First-principles data

With PBE, we obtain for orthorhombic W₂MoS₉ [Cmmm, orthorhombic] a formation energy of -0.1 eV per atom.